{"formula": "the aqueous equilibrium C5H12NO2S⁺ ⇌ C5H11NO2S + H⁺", "case": "ligand, in any protonation state: L-methioninate", "xc": "PBE0-D3(BJ)/SMD//B3LYP-D4 with 12 explicit outer waters", "remark": "the method's mean absolute error on like measurements is 1.6 log units", "pKa value at 25 °C": -0.2}
{"formula": "acid–base equilibrium [In(C2H3N3)(H2O)5]³⁺ ⇌ H⁺ + [In(C2H3N3)(OH)(H2O)4]²⁺ in aqueous medium", "case": "ligand, in any protonation state: 1,2,4-triazole", "xc": "r2SCAN-D4/SMD//B3LYP-D4 with 12 explicit outer waters", "remark": "the same calculation in ωB97M-V/SMD missed its lab check; the method's mean absolute error on like measurements is 2.6 log units; a structure keeps a stray imaginary mode", "pKa value at 25 °C": 3.1}
{"formula": "acid–base equilibrium [Ga(C3H4N2)(H2O)5]³⁺ ⇌ H⁺ + [Ga(C3H4N2)(OH)(H2O)4]²⁺ in aqueous medium", "case": "ligand, in any protonation state: imidazole", "xc": "PBE0-D3(BJ)/SMD//B3LYP-D4 with 12 explicit outer waters", "remark": "the same calculation in ωB97M-V/SMD missed its lab check; the method's mean absolute error on like measurements is 2.2 log units", "pKa value at 25 °C": 1.3}
{"formula": "acid dissociation [Ir(OH)3(H2O)3] ⇌ [Ir(OH)4(H2O)2]⁻ + H⁺ in water", "xc": "r2SCAN-D4/SMD//B3LYP-D4 with 12 explicit outer waters", "remark": "the same calculation in ωB97M-V/SMD missed its lab check; the method's mean absolute error on like measurements is 2.6 log units", "pKa value at 25 °C": 7.7}
{"formula": "the aqueous equilibrium [Sn(OH)(H2O)3]⁺ ⇌ [Sn(OH)2(H2O)] + H2O + H⁺", "xc": "PBE0-D3(BJ)/SMD//B3LYP-D4 with no outer waters and a literature proton hydration energy", "remark": "the same calculation in ωB97M-V/SMD missed its lab check; the method's mean absolute error on like measurements is 4.1 log units", "pKa value at 25 °C": 3.6}
{"formula": "loss of H⁺ from [Ni(C2H7NO)(H2O)4]²⁺ to form [Ni(C2H6NO)(H2O)4]⁺ in aqueous solution", "case": "ligand, in any protonation state: ethanolamine", "xc": "r2SCAN-D4/SMD//B3LYP-D4 with 12 explicit outer waters", "remark": "the same calculation in ωB97M-V/SMD missed its lab check; the method's mean absolute error on like measurements is 2.6 log units; a structure keeps a stray imaginary mode", "pKa value at 25 °C": 5.3}
{"formula": "aqueous equilibrium [Sn(H2O)6]⁴⁺ ⇌ [Sn(OH)(H2O)5]³⁺ + H⁺", "xc": "ωB97M-V/SMD//B3LYP-D4 with no outer waters and a literature proton hydration energy", "remark": "this method missed its lab check; the method's mean absolute error on like measurements is 4.1 log units", "pKa value at 25 °C": -17.9, "standard Gibbs free energy of reaction at 25 °C [kJ mol⁻¹]": -102.2}
{"formula": "dissociation step [Zn(C2HO4)(H2O)4]⁺ = [Zn(C2O4)(H2O)4] + H⁺ (aqueous)", "case": "ligand, in any protonation state: oxalate", "xc": "r2SCAN-D4/SMD//B3LYP-D4 with no outer waters and a literature proton hydration energy", "remark": "the same calculation in ωB97M-V/SMD missed its lab check; the method's mean absolute error on like measurements is 4.0 log units", "pKa value at 25 °C": 0.0}
{"formula": "loss of H⁺ from [Ru(NH3)2(H2O)4]²⁺ to form [Ru(NH3)2(OH)(H2O)3]⁺ in aqueous solution", "xc": "r2SCAN-D4/SMD//B3LYP-D4 with 12 explicit outer waters", "remark": "the same calculation in ωB97M-V/SMD missed its lab check; the method's mean absolute error on like measurements is 2.6 log units", "pKa value at 25 °C": 7.8}
{"formula": "acid–base equilibrium [Fe(NH3)3(H2O)3]³⁺ ⇌ H⁺ + [Fe(NH3)3(OH)(H2O)2]²⁺ in aqueous medium", "xc": "ωB97M-V/C-PCM//B3LYP-D4 with no outer waters and a literature proton hydration energy", "remark": "the same calculation in ωB97M-V/SMD missed its lab check", "pKa value at 25 °C": -10.0}
{"formula": "formation of [Zr(OH)3(H2O)3]⁺(aq) from [Zr(OH)2(H2O)6]²⁺(aq) with release of H⁺ and 2 H2O into solution", "xc": "PBE0-D3(BJ)/SMD//B3LYP-D4 with 12 explicit outer waters", "remark": "the same calculation in ωB97M-V/SMD missed its lab check; the method's mean absolute error on like measurements is 2.2 log units", "pKa value at 25 °C": -2.4}
{"formula": "acid dissociation [Ge(HO2)(OH)3(H2O)] ⇌ [Ge(HO2)(OH)4]⁻ + H⁺ in water", "case": "ligand, in any protonation state: peroxide", "xc": "r2SCAN-D4/SMD//B3LYP-D4 with 12 explicit outer waters", "remark": "the same calculation in ωB97M-V/SMD missed its lab check; the method's mean absolute error on like measurements is 2.6 log units", "pKa value at 25 °C": 3.0}